Q: What does DFT-r2SCAN give for the point defect Fe_Sn in ilmenite-type CaSnO₃ (1 in 8)?
A: The substitutional energy is 2.2 eV.

Task: estimate the DFT-r2SCAN result for the point defect Se_Sb in a sheet of GeSbTe₃ (1 in 8).
Answer: substitutional energy 0.9 eV